Calculated properties

S-for-Ti substitution at the coherent TiSi<sub>2</sub>(C54)(001)/O-terminated SiO<sub>2</sub>(α-quartz)(0001) interface, one solute in every 0.59 nm², 1:1 surface cells coincident, 0.1° twist, SiO<sub>2</sub> lattice strained by -2.9% and -3.4%, axes ordered from a (shortest) to c (longest); r²SCAN (remark: not checked against measurements; an idealized interface, with no sites tried inside the SiO2; a lower, rearranged form isn't counted; the solute relaxes over 1 Å off that site); segregation energy from a substitutional site in bulk TiSi2 (negative if bound) (most stable site) -2.75 eV
methylated amorphous SiO2 (a model of SiOCH), with 2.8 Si-CH3 and 1.4 OH per nm², reaction C-H* + RuO4 → C-(RuO4·H)* at a full inhibitor layer of HCOOH (bound by HCOOH + OH* → CHO2* + H2O; 1.4 per nm²), less one molecule per cell,, 1.45 nm² cell, gas at 10 Pa; transition-state theory on rev-vdW-DF2//r2SCAN+rVV10 (remark: not checked against measurements; one patch of a glass that a learned potential made; the slab may have a lower form; with estimated vibrations); log10 of the rate constant of the reaction from the adsorbed state in s⁻¹ (250 °C) 0.5
Ag at the Σ5 [001] symmetric tilt grain boundary with (310) boundary plane in fcc Rh, substituted for Rh, areal solute concentration 4.38 atoms/nm²; r²SCAN (remark: the solute changed the boundary's structure); shortest Ag-Rh distance 2.73 Å; Bader charge of the Ag solute 0.12 e; expansion normal to the boundary, relative to the clean one 0.06 Å
polar orthorhombic (Pca21) ZrO2 with uncompensated vacancies on 4.69% of the O sites, stress-free, Zr32O61 cell, uniform polarization reversal through the tetragonal structure; r2SCAN+rVV10 (remark: not checked against measurements); switching barrier 43.5 meV per formula unit; energy of the reversed state relative to the start, with the dopants left in place 0.0 meV per formula unit; spontaneous polarization (half the charge switched along c) 56.9 μC/cm²
amorphous In-Ga-Zn oxide (In:Ga:Zn = 5:1:3), O atom (bonded to 1 Ga and 3 Zn; 3.98 Å from the defect) at interstitial H (charge -1; as H on metal; nearest metals Zn at 1.7 Å, Zn at 1.8 Å, Zn at 1.9 Å, In at 3.3 Å and In at 3.3 Å); LAK on r2SCAN geometries (remark: such values missed their lab check; a learned potential made the glass; usually not the lowest form at this charge); quadrupole coupling C_Q of ¹⁷O 1.92 MHz
gaseous AlH2(NEt2)⁻, doublet, anion of: (diethylamido)dihydridoaluminium; ωB97X-D3(BJ) (remark: the ion is at best metastable); zero-point energy 4.094 eV
ferroelectric lithium tantalate (R3c, #161), H<sub>O</sub>; HSE06 (remark: the host's gap is unsure; this method missed its lab check); transition level above valence band (+1/0) 5.00 eV; transition level below conduction band (+1/0) 0.49 eV
Chevrel-phase Mo<sub>3</sub>Se<sub>4</sub>, relaxed using the r2SCAN functional; LAK; ballistic conductance per area (across the (0001) plane) 0.0795 ×10¹⁵ S/m²; ballistic conductance per area (across the (10-10) plane) 0.103 ×10¹⁵ S/m²; ballistic conductance per area (across the (11-20) plane) 0.102 ×10¹⁵ S/m²; ballistic conductance per area (across the (10-11) plane) 0.0925 ×10¹⁵ S/m²
rhombohedral antimony telluride (R-3m, #166), P<sub>i</sub>; r2SCAN+rVV10; Bader charge of the P atom (defect charge -1) -0.50 e
initially clean NiAl(110) after adsorption of 8.7 O atoms per nm², removal of one surface atom as NiO(g), 0.92 nm² slab cell; r2SCAN+rVV10 (remark: not checked against measurements; a rebuilt layer, which a real surface needn't reach; an upper bound; r2SCAN+rVV10's magnetism here may be an artefact); removal energy (at the easiest site found, with any ligands taken from the surface) 7.73 eV
the reaction CH3N(CH)CH2* → CH3NCH* + CH2* on Cu(111); RPBE//rev-vdW-DF2; activation barrier from the adsorbed reactant 1.52 eV
β-gallium oxide (C2/m, #12), Mg<sub>Ga</sub>-C<sub>O</sub> complex, global-minimum configuration found for each charge state; HSE06 (remark: the pair may not be bound; the supercell may bias an open shell's anisotropy; not checked against measurements); change in formation energy at a hydrostatic volume change of -1.5% (charge -2, Fermi level at the valence band top) 232 meV; change in formation energy at a hydrostatic volume change of +1.5% (charge -2, Fermi level at the valence band top) -234 meV; change in formation energy at -2% biaxial strain in the (001) plane (charge -2, Fermi level at the valence band top) 428 meV; change in formation energy at +2% biaxial strain in the (001) plane (charge -2, Fermi level at the valence band top) -669 meV; change in formation energy at -1% strain under uniaxial stress along [100] (charge -2, Fermi level at the valence band top) 68 meV; change in formation energy at +1% strain under uniaxial stress along [100] (charge -2, Fermi level at the valence band top) -72 meV
OH-terminated anatase TiO<sub>2</sub>(001) (4.7 terminal OH nm⁻²), Ti atom (in Cl2Ti; bonded to 2 Cl, and to 2 O of the surface) of the adsorbed product of the step O-H* + O-TiCl3* → (O)2TiCl2* + HCl (earlier: TiCl4 binds at O-H and loses Cl as HCl), at a coverage of 0.78/nm²; PBEsol ΔSCF on r2SCAN+rVV10 geometries (remark: its lab check passed, but had no case like this; the real surface's full reconstruction is left out; its calibration, in a metal, may not carry over; the product may have lower forms; less sure for a transition metal in a compound); core-level Ti 2p3/2 binding energy (from the vacuum level of the adsorbate-free surface, calibrated to one measured line) 462.72 eV
ceria (CeO2) (Fm-3m), Ge on Ce's site; r2SCAN with HSE06 band edges; zero phonon line (electron capture at charge +3) 2.79 eV; relaxation energy (electron capture at charge +3) 0.81 eV; mean phonon energy (electron capture at charge +3) 68 meV; lower bound on the Huang Rhys factor (electron capture at charge +3) 11.9; classical barrier to nonradiative capture (electron capture at charge +3) 1.21 eV; emission width at 300 K (electron capture at charge +3) 0.60 eV
gaseous Hf(OSiF(OSiH3)2)CpCl2; ωB97X-D3(BJ); dipole moment 2.56 D
bare TiN(100) surface relative to an amorphous Si<sub>3</sub>N<sub>4</sub> surface with NH<sub>2</sub> and NH densities of 4.3 and 4.3 nm⁻², initial uptake of (2,4-dimethylpentadienyl)(ethylcyclopentadienyl)ruthenium after the inhibitor acetylacetone (enol) (100 Pa; a layer with a one-molecule gap in each cell wherever it stays), precursor pressure of 10 Pa; transition-state theory on optB88-vdW//r2SCAN+rVV10 (no better than guessing on published processes) (remark: r2SCAN+rVV10 missed its lab check on sticking probabilities; first steps on ideal surfaces, not a film's selectivity; one patch of a glass that a learned potential made; the slab has a lower form; this approach missed its lab check on selectivity; uptake on Si3N4 may be too low; uptake on TiN(100) may be too low); log10 of the uptake rate on TiN(100) over that on Si3N4 (150 °C) -31.3; log10 of the uptake rate on TiN(100) over that on Si3N4 (250 °C) -25.3; log10 of the uptake rate on TiN(100) over that on Si3N4 (350 °C) -21.2
layered hexagonal AlN alloyed with La (8.33% of the cation sublattice), flat layers imposed, on a wurtzite-phase (0001) template at -1% epitaxial strain, single quasirandom Al<sub>44</sub>La<sub>4</sub>N<sub>48</sub> supercell; PBEsol (remark: not checked against measurements); energy relative to the wurtzite film 473.0 meV per formula unit
beta-brass (CuZn) (Pm-3m, #221); r2SCAN + SOC (remark: not checked against measurements); Fermi surface area summed over both spins 42.9 Å⁻²; mean Fermi velocity 14.2 ×10⁵ m/s; density of states at the Fermi level 0.235 states/(eV atom)
adsorbed cyclo[CCHCHCHCHCH] on C54-phase TiSi<sub>2</sub>(111) (Si termination); RPBE//rev-vdW-DF2 (remark: the same calculation in rev-vdW-DF2 missed its lab check); formation energy (against CH4(g) and H2(g)) 7.68 eV
solid-phase CdI<sub>2</sub>, layered structure, space group P-3m1, 1 formula unit per primitive cell; rev-vdW-DF2; density 5.579 g/cm³; lattice constant a 4.287 Å; lattice constant c 6.848 Å; lowest optical phonon wavenumber at Γ 54 cm-1
reaction H2* + Cl* → HCl* + H* on Si-terminated MnP-type RhSi(011) (axes b < a < c); harmonic transition-state theory on r2SCAN+rVV10//rev-vdW-DF2 (remark: the same calculation in rev-vdW-DF2 missed its lab check on barriers); log10 of the forward rate constant in s⁻¹ (200 °C, per site at unit coverages) -0.4; log10 of the forward rate constant in s⁻¹ (300 °C, per site at unit coverages) 1.3; log10 of the forward rate constant in s⁻¹ (400 °C, per site at unit coverages) 2.5; log10 of the backward rate constant in s⁻¹ (300 °C, per site at unit coverages) 10.1
otherwise clean GaAs(001)-c(4×4)α, reaction AsH3(g) + CH3* → AsH2* + CH4(g) (exchange with a surface group; the molecule's H atom bonds to the surface group's C atom, and the rest of the molecule stays on the surface) at a surface Ga atom, a neighbouring As bears H, the dimer is the middle one of its block, 1.28 nm² cell; r2SCAN+rVV10 (remark: not checked against measurements); adsorption energy before reaction (negative if bound) -0.54 eV; reaction energy (from the separated reactants to the separated products) -0.02 eV; reaction energy (from the separated reactants to the adsorbed products, before desorption) -0.21 eV; desorption energy of the gaseous product 0.20 eV
first transition state in the aqueous cleavage of the Hf-O bond of Hf(OH)3-OHf(OH)3 (a cluster model of HfO2) by two HF, 3 further explicit waters, etchant at 1 mol/L, its parts already together, a path on which the metal first binds the new group; at this point: Hf-F forms and H transfer; B3LYP-D4/C-PCM; Hf-O distance (bond to the leaving group) 2.143 Å; magnitude of the imaginary frequency 76 cm-1; Hf-F distance (forming bond) 3.141 Å; angle between the forming bond and the bond to the leaving group 77 degrees
gas-phase ion-pair formation e⁻ + Ga(CH2Ph)Cl2 → GaCl2⁻ + CH2Ph⁺ + e⁻; ωB97M-V//ωB97X-D3(BJ) (remark: not checked against measurements); thermochemical threshold energy at 0 K 6.71 eV
diamond cubic Si (Fd-3m), B on Si's site next to Ge on Si's site, charge -1, C3v symmetry, local vibrational mode: the 2nd highest of 2; RPBE at r2SCAN's lattice; harmonic wavenumber (64-site cell, one k-point) 543 cm-1
aqueous conversion of [Ga(C2H8N2)2(H2O)2]³⁺ (octahedral, singlet, ligand bound by 4 amine N) to [Ga(C2H8N2)(C2H9N2)(OH)(H2O)2]³⁺ (octahedral, singlet, ligand bound by 3 amine N, protonated at amine N), balanced by liquid water; ligand, in any protonation state: ethylenediamine; ωB97M-V/SMD//B3LYP-D4 with no outer waters (remark: not checked against measurements); standard Gibbs energy change at 25 °C 18.6 kJ/mol
gallium nitride (P6<sub>3</sub>mc, #186), S on N's site at the threading mixed (a+c) dislocation, b = (1/3)⟨11-23⟩, u = [0001], gliding on (1-100), lowest-energy core of those found, linear defect density 1/(10.4 Å); r²SCAN (remark: this method missed its lab check in Si; may not be converged with the cell's size; the clean core glided as it trapped holes); binding energy to the dislocation (positive if they attract, Fermi level 0.5 eV above the valence band) 1.92 eV; binding energy to the dislocation (positive if they attract, Fermi level 1.99 eV above the valence band) 2.88 eV
CaPt5 (P6/mmm), r2SCAN structure; r2SCAN + SOC + Boltzmann transport with a constant relaxation time (remark: the same calculation in r2SCAN missed its lab check on Hall coefficients for a constant mean free path; the mean Hall coefficient's sign depends on the scattering that is assumed); ordinary weak-field Hall coefficient at 295 K (negative if electron-like) (field along a) 1.88 ×10⁻¹⁰ m³/C; ordinary weak-field Hall coefficient at 295 K (negative if electron-like) (field along c) 1.62 ×10⁻¹⁰ m³/C; ordinary weak-field Hall coefficient at 295 K (negative if electron-like) (averaged over directions) 1.79 ×10⁻¹⁰ m³/C
the gas-phase reaction ZnCl2 → ZnCl + Cl; r2SCAN-D4//PBE0-D3(BJ); reaction enthalpy at 298 K 426.3 kJ/mol
electron-impact ion-pair formation from gas-phase SnH(OH)2 giving Sn(OH)2⁺ and H⁻; PBE0-D3(BJ)//ωB97X-D3(BJ) (remark: not checked against measurements); thermochemical threshold energy at 0 K 9.67 eV
zinc-blende GeSi, Re<sub>Ge</sub>, ordered model, q = -1, without phonon-carrier scattering; r2SCAN + T-matrix and Boltzmann transport (remark: this method missed its lab check on dopants that give free carriers; the real, disordered material conducts heat much less well); threshold defect concentration (lowering the lattice thermal conductivity at 300 K by 10%) 2.8e+18 cm⁻³; threshold defect concentration (lowering the lattice thermal conductivity at 300 K by 50%) 4.7e+19 cm⁻³
monoclinic hafnium oxide, C<sub>O</sub>, charge +3, spin 1/2, on the O site with 3 Hf at a mean 2.08 Å, about C1 symmetry, nucleus: Hf with 6 O at 2.02 to 2.28 Å and 1 C at 2.45 Å, 2.45 Å from the atom with the most spin; DD-PBE0 on HSE06 geometries (remark: the isotropic part lacks core polarization); isotropic ¹⁷⁷Hf hyperfine coupling a 61.0 MHz; axial ¹⁷⁷Hf hyperfine coupling b (A∥ = a + 2b) 6.90 MHz